DFT results

hydroxylated monoclinic HfO2(-111), with 2.3 terminal OH and 2.3 bridging OH per nm², surface O atom (bonded to 3 Hf, and to W of the adsorbate; 1.1 Å below the adsorbate-free surface's top heavy atom) beside the adsorbed product of the step O-H* + WF6 → O-WF5* + HF, coverage 0.76 per nm² | r²SCAN+rVV10 (remark: the product may have lower forms) | shortest O-Hf bond distance: 2.24 Å | largest bonded O–Hf distance: 2.41 Å | O(surface)-W(adsorbate) bond distance: 1.98 Å